According to r2SCAN, Bi on Ge's site next to C on Ge's site in diamond-cubic Ge (space group Fd-3m) (at the measured lattice, charge +1, C3v symmetry, local vibrational mode: the 2nd highest of 2) (remark: less sure, as it changed much with one k-point) has an isotope shift of the harmonic wavenumber (¹³C in place of ¹²C at the defect's C) of -17.4 cm-1.
According to r2SCAN, the N_O–C_O center in sapphire (aluminium oxide) (charge +1, C1 symmetry, local vibrational mode: the only one, mainly a stretch of N-C) (remark: its lab check passed, but had no case like this; the ground state's spin is unsure) has an isotope shift of the harmonic wavenumber (¹³C in place of ¹²C at the defect's C) of -26.8 cm-1 and an isotope shift of the harmonic wavenumber (¹⁵N in place of ¹⁴N at the defect's N) of -16.9 cm-1.
At the r2SCAN level, the F_S–C_S center in 2H-molybdenum(IV) sulfide (space group P63/mmc, hexagonal) (2H polytype, at the measured lattice, charge 0, C3v symmetry, local vibrational mode: the highest of 2) shows an isotope shift of the harmonic wavenumber (¹³C in place of ¹²C at the defect's C) of -21.3 cm-1.
At the r2SCAN level, the Si_Y–N_O center in C-type yttrium(III) oxide (charge +2, C1 symmetry, local vibrational mode: the 4th highest of 5) (remark: its lab check passed, but had no case like this) shows an isotope shift of the harmonic wavenumber (³⁰Si in place of ²⁸Si at the defect's Si) of -3.4 cm-1, an isotope shift of the harmonic wavenumber (¹⁵N in place of ¹⁴N at the defect's N) of -2.6 cm-1 and an isotope shift of the harmonic wavenumber (¹⁸O in place of ¹⁶O at an O 1.68 Å from the defect's Si) of -22.4 cm-1.